[r2SCAN] Nb13Au3 [Amm2]: density of electronic states at εF = 0.74 per eV per atom
[r2SCAN] La3RhGa [C2/m]: density of electronic states at εF = 0.76 per eV per atom